First-principles data

MgFe2O4 (C2/m) was studied in HSE06, where its theoretical minimum vertical gap between the valence and conduction bands equals 3.61 eV.
BaMgAu4Ga2 (No. 166) was studied in r2SCAN, where its interband part of Im ε(ω) at a photon energy of 0.5 eV equals 60, its interband part of Im ε(ω) at a photon energy of 0.75 eV equals 41, its interband part of Im ε(ω) at a photon energy of 1 eV equals 40, its interband part of Im ε(ω) at a photon energy of 1.25 eV equals 32, its interband part of Im ε(ω) at a photon energy of 1.5 eV equals 21 and its interband part of Im ε(ω) at a photon energy of 2 eV equals 15.
Within r2SCAN+rVV10, Sn4I7Br (P3m1) is found to have an average volume per atom of 39.7 A^3/atom.
Within r2SCAN, Na (Im-3m) is found to have a Na–Na nearest-neighbor distance of 3.66 Å.
Within r2SCAN, 99Ru Mössbauer spectroscopy of Hf4CoRu3 (No. 47) is found to have a ⟨δ⟩ relative to Ru metal of -0.02 mm/s.
Within r2SCAN, ZrVCo (Amm2) is found to have an average net Bader charge per Zr atom of 1.24 e, an average net Bader charge per V atom of -0.02 e and an average net Bader charge per Co atom of -1.22 e.
Within r2SCAN, La2Pd4GaSb3 (No. 115) is found to have a Sb 5p orbital occupancy per atom of 3.4 and a centroid of the occupied Sb 5p PDOS (E_F = 0) of -3.52 eV.
Within r2SCAN+rVV10, aluminum monosulfide (No. 12) is found to have a ΔE_f of -0.97 eV per atom.
Within r2SCAN, SrYIn2 (No. 123) is found to have an unscreened Drude plasma energy of 4.61 eV, a lowest bulk plasmon energy of 11.58 eV, a Q_LSP (−ε′/ε″) at 633 nm of 0.10, an opaque-surface solar absorptance α_sol of 40 %, a visible transmittance T_vis at a film thickness of 10 nm of 19 % and a hyperbolic bandwidth of 0.00 eV.
Ti2Ni4GaAl (P4/mmm) was studied in r2SCAN, where its Bader volume averaged over Ti sites equals 9.4 Å³, its Bader volume averaged over Ni sites equals 15.1 Å³, its Bader volume averaged over Ga sites equals 13.4 Å³ and its Bader volume averaged over Al sites equals 6.9 Å³.
Within r2SCAN, Ti4FeIr3 (No. 139) is found to have an electronic density of states at the Fermi level N(E_F) of 0.49 per eV per atom.
BaCuCrTe3 (No. 11) was studied in r2SCAN+rVV10 shifted to the HSE06 gap, where its theoretical optical absorption onset relative to E_g equals 0.20 eV, its energy at which direct absorption first reaches 10 per micrometre equals 1.65 eV, its α_direct at λ = 589 nm equals 23 per μm and its ideal solar cell efficiency for a 0.5 μm thick absorber with direct absorption only equals 15.8 %.
Within r2SCAN+rVV10, NaPbBi (No. 36) is found to have a Pb 6s orbital occupancy per atom of 1.8, a centroid of the occupied Pb 6s PDOS (E_F = 0) of -8.40 eV, a Pb 6p orbital occupancy per atom of 2.4, a centroid of the occupied Pb 6p PDOS (E_F = 0) of -2.51 eV, a Bi 6s orbital occupancy per atom of 1.8 and a centroid of the occupied Bi 6s PDOS (E_F = 0) of -10.83 eV.
Within r2SCAN, Y4AgAu2 (R-3m) is found to have a ρ × λ (worst axis) of 27.2 ×10⁻¹⁶ Ω m².
Within r2SCAN, LaCoSn3 (Cmmm) is found to have a local magnetic moment on Co of 0.93 μB.
Within r2SCAN, Rh6Sn5B2 (No. 189) is found to have a shear modulus of 74.8 GPa, a Young's modulus E of 195 GPa, a Poisson coefficient of 0.30, a ρ of 9.71 g cm⁻³, a B of 164 GPa and a universal anisotropy index (5G_V/G_R + K_V/K_R − 6) of 0.34.